First-principles data

According to PBEsol on r2SCAN geometries, slip by 1/3[1-100] on the (0001) plane in SiC (carborundum) [P63mc] (6H glide set, free electron density n_e = 2×10²⁰ /cm³) (remark: not checked against measurements) has an unstable stacking fault energy γ_usf with relaxation only normal to the slip plane of 2957 mJ/m² and a γ-surface energy at the full slip vector, atoms relaxed only perpendicular to the slip plane of -8.6 mJ/m².
At the PBEsol on r2SCAN geometries level, slip by 1/2[1-10] on the (111) plane in ZnSe (zinc monoselenide) [F-43m] (shuffle-set slip, ε_zz = +3% (z along the slip-plane normal), with the work term for the corresponding constant stress) (remark: not checked against measurements) shows an unstable stacking fault energy γ_usf with relaxation only normal to the slip plane of 798 mJ/m².
According to PBEsol on r2SCAN geometries, slip by 1/6[-1-12] on (111) in HfC [Fm-3m] (remark: not checked against measurements; the energy rises all the way to the end) has an unstable stacking fault energy γ_usf with relaxation only normal to the slip plane of 2921 mJ/m².
According to PBEsol on r2SCAN geometries, [010](101) slip in PtGe (platinum monogermanide) [Pnma] (cut between planes with d = 1.60 Å, axes chosen so that c > a > b) (remark: not checked against measurements) has an unstable stacking fault energy γ_usf with relaxation only normal to the slip plane of 781 mJ/m².
According to PBEsol on r2SCAN geometries, slip by 1/6[11-2] on (111) in Cu3Au [Pm-3m] (between atomic planes 2.09 Å apart, under 3% compressive strain along the plane's normal, counting the work against that constant stress) (remark: not checked against measurements) has an unstable stacking fault energy γ_usf with relaxation only normal to the slip plane of 262 mJ/m² and a γ-surface energy at the full slip vector, atoms relaxed only perpendicular to the slip plane of 207 mJ/m².
At the LDA on r2SCAN geometries level, slip by 1/2[1-11] on the (110) plane in CoAl (cobalt monoaluminide) [Pm-3m] (ε_∥ = +2% (biaxial, in-plane, tension positive)) (remark: not checked against measurements) shows an unstable stacking fault energy γ_usf with relaxation only normal to the slip plane of 1486 mJ/m² and a γ-surface energy at the full slip vector, atoms relaxed only perpendicular to the slip plane of 1458 mJ/m².
According to PBEsol on r2SCAN geometries, slip by 1/2[1-10] on the (111) plane in GaSb (gallium(III) antimonide) [F-43m] (shuffle set, 3% compressive strain normal to the slip plane, including work against the constant normal stress) (remark: not checked against measurements) has an unstable SFE with both in-plane and out-of-plane relaxation of 746 mJ/m².
At the HSE06 on r2SCAN geometries level, slip by 1/2[1-10] on the (111) plane in AlSb (aluminium antimonide) [F-43m] (shuffle-set slip, ε_zz = +3% (z along the slip-plane normal), with the work term for the corresponding constant stress) (remark: not checked against measurements) shows an unstable stacking fault energy γ_usf with relaxation only normal to the slip plane of 1028 mJ/m².
According to r2SCAN meta-GGA, slip by 1/3[-12-10] on (10-11) in Be [P63/mmc] (remark: not checked against measurements) has an unstable SFE with both in-plane and out-of-plane relaxation of 1690 mJ/m² and a fraction of the full slip at which the generalized stacking fault energy peaks, also relaxed laterally of 0.5.
At the HSE06 on r2SCAN geometries level, slip by 1/3[-12-10] on the (10-10) plane in ZnO (zinc monoxide) [P63mc] (cut between planes with d = 1.87 Å, electron carrier density 2×10²⁰ cm⁻³) (remark: not checked against measurements) shows an unstable stacking fault energy γ_usf with relaxation only normal to the slip plane of 1203 mJ/m².
According to LDA on r2SCAN geometries, slip by 1/3[11-20] on the (0001) plane in MoC (molybdenum monocarbide) [P-6m2] (remark: not checked against measurements) has an unstable SFE with both in-plane and out-of-plane relaxation of 2294 mJ/m².
According to PBEsol on r2SCAN geometries, slip by 1/3[-12-10] on (10-11) in Sc [P63/mmc] (remark: not checked against measurements) has an unstable stacking fault energy γ_usf with relaxation only normal to the slip plane of 540 mJ/m².
According to r2SCAN meta-GGA, slip by 1/2[1-10] on the (111) plane in GaAs (gallium monoarsenide) [F-43m] (shuffle set, p = 10×10²⁰ cm⁻³) (remark: not checked against measurements) has an unstable SFE with both in-plane and out-of-plane relaxation of 1212 mJ/m² and a fraction of the full slip at which the generalized stacking fault energy peaks, also relaxed laterally of 0.5.
According to RPBE on r2SCAN geometries, slip by 1/3[-12-10] on the (10-10) plane in Ru (elemental ruthenium) [P63/mmc] (remark: not checked against measurements) has an unstable SFE with both in-plane and out-of-plane relaxation of 1068 mJ/m².
According to r2SCAN meta-GGA, slip by 1/6[11-2] on the (111) plane in Pd (palladium) [Fm-3m] (remark: not checked against measurements) has an unstable stacking fault energy γ_usf with relaxation only normal to the slip plane of 229 mJ/m², a u_max/u_slip on the γ-line, with relaxation only perpendicular to the slip plane of 0.6, a theoretical shear strength from the maximum slope of the γ-surface slip path, with relaxation only perpendicular to the slip plane of 3.76 GPa and a γ-surface energy at the full slip vector, atoms relaxed only perpendicular to the slip plane of 161 mJ/m².
At the r2SCAN meta-GGA level, slip by 1/3[-12-10] on the (10-11) plane in Cd (elemental cadmium) [P63/mmc] (remark: not checked against measurements) shows an unstable stacking fault energy γ_usf with relaxation only normal to the slip plane of 314 mJ/m², a u_max/u_slip on the γ-line, with relaxation only perpendicular to the slip plane of 0.5 and a theoretical shear strength from the maximum slope of the γ-surface slip path, with relaxation only perpendicular to the slip plane of 3.56 GPa.
At the LDA on r2SCAN geometries level, [010](001) slip in NbAs (niobium monoarsenide) [I41md] (d = 1.97 Å between the atomic planes on either side of the cut) (remark: not checked against measurements) shows an unstable stacking fault energy γ_usf with relaxation only normal to the slip plane of 1894 mJ/m².
At the LDA on r2SCAN geometries level, slip by 1/3[2-1-10] on the (0001) plane in InN (indium mononitride) [P63mc] (shuffle-type slip plane) (remark: not checked against measurements) shows an unstable SFE with both in-plane and out-of-plane relaxation of 1429 mJ/m².
At the LDA on r2SCAN geometries level, slip by 1/2[1-10] on the (110) plane in TiN (titanium(III) nitride) [Fm-3m] (3% compressive strain normal to the plane, including the work done against the constant normal stress) (remark: not checked against measurements) shows an unstable stacking fault energy γ_usf with relaxation only normal to the slip plane of 2377 mJ/m².
According to r2SCAN meta-GGA, slip by 1/3[-12-10] on the (10-10) plane in Ti (titanium) [P63/mmc] (3% compressive strain normal to the plane, including the work done against the constant normal stress) (remark: not checked against measurements; this method probably overstates the magnetism) has an unstable SFE with both in-plane and out-of-plane relaxation of 378 mJ/m² and a fraction of the full slip at which the generalized stacking fault energy peaks, also relaxed laterally of 0.62.
According to RPBE on r2SCAN geometries, slip by 1/6[11-2] on the (111) plane in Au (gold) [Fm-3m] (stretched by 3% perpendicular to the plane, with the work term for that constant stress included) (remark: not checked against measurements) has an unstable stacking fault energy γ_usf with relaxation only normal to the slip plane of 23.8 mJ/m² and a γ-surface energy at the full slip vector, atoms relaxed only perpendicular to the slip plane of 8.9 mJ/m².
At the LDA on r2SCAN geometries level, slip by 1/2[1-10] on the (111) plane in AlN (aluminium nitride) [F-43m] (glide-set slip) (remark: not checked against measurements) shows an unstable SFE with both in-plane and out-of-plane relaxation of 2295 mJ/m².
At the PBEsol on r2SCAN geometries level, slip by 1/3[2-1-10] on the (0001) plane in Re (rhenium) [P63/mmc] (remark: not checked against measurements) shows an unstable stacking fault energy γ_usf with relaxation only normal to the slip plane of 1621 mJ/m².
At the r2SCAN meta-GGA level, slip by 1/2[1-10] on the (111) plane in Ge (germanium) [Fd-3m] (shuffle set, free-electron concentration of 10×10²⁰ cm⁻³) (remark: not checked against measurements) shows an unstable SFE with both in-plane and out-of-plane relaxation of 1091 mJ/m² and a fraction of the full slip at which the generalized stacking fault energy peaks, also relaxed laterally of 0.5.
According to LDA on r2SCAN geometries, slip by 1/2[1-10] on the (110) plane in ZnTe (zinc telluride) [F-43m] (remark: not checked against measurements) has an unstable stacking fault energy γ_usf with relaxation only normal to the slip plane of 953 mJ/m².
According to PBEsol on r2SCAN geometries, slip by 1/2[1-10] on (001) in TiGe2 [Fddd] (between atomic planes 2.19 Å apart, axes b < a < c) (remark: not checked against measurements) has an unstable SFE with both in-plane and out-of-plane relaxation of 1147 mJ/m².
At the PBEsol on r2SCAN geometries level, slip by 1/3[1-100] on (0001) in Zr [P63/mmc] (under 2% compressive biaxial strain in the plane) (remark: not checked against measurements) shows an unstable stacking fault energy γ_usf with relaxation only normal to the slip plane of 217 mJ/m² and a γ-surface energy at the full slip vector, atoms relaxed only perpendicular to the slip plane of 191 mJ/m².
According to RPBE on r2SCAN geometries, slip by 1/3[2-1-10] on the (01-11) plane in MoP (molybdenum monophosphide) [P-6m2] (remark: not checked against measurements) has an unstable SFE with both in-plane and out-of-plane relaxation of 1826 mJ/m².
At the RPBE on r2SCAN geometries level, slip by 1/2[1-10] on the (111) plane in CoSi2 (cobalt disilicide) [Fm-3m] (interlayer gap 1.52 Å at the cut, pre-stretched by 3% along the slip-plane normal, stress held constant and its work counted) (remark: not checked against measurements) shows an unstable stacking fault energy γ_usf with relaxation only normal to the slip plane of 1364 mJ/m².
At the r2SCAN meta-GGA level, slip by 1/6[11-2] on (111) in ZnS [F-43m] (in the glide set, with 2×10²⁰ free holes per cm³) (remark: not checked against measurements) shows an unstable stacking fault energy γ_usf with relaxation only normal to the slip plane of 748 mJ/m², a u_max/u_slip on the γ-line, with relaxation only perpendicular to the slip plane of 0.5, a theoretical shear strength from the maximum slope of the γ-surface slip path, with relaxation only perpendicular to the slip plane of 11.35 GPa and a γ-surface energy at the full slip vector, atoms relaxed only perpendicular to the slip plane of 12.5 mJ/m².
At the HSE06 on r2SCAN geometries level, slip by 1/2[110] on the (001) plane in PbS (lead monosulfide) [Fm-3m] (d = 2.99 Å between the atomic planes on either side of the cut) (remark: not checked against measurements) shows an unstable stacking fault energy γ_usf with relaxation only normal to the slip plane of 264 mJ/m².
According to HSE06 on r2SCAN geometries, slip by 1/2[1-10] on the (111) plane in CdTe (cadmium(II) telluride) [F-43m] (shuffle-set slip, ε_zz = +3% (z along the slip-plane normal), with the work term for the corresponding constant stress) (remark: not checked against measurements) has an unstable SFE with both in-plane and out-of-plane relaxation of 486 mJ/m².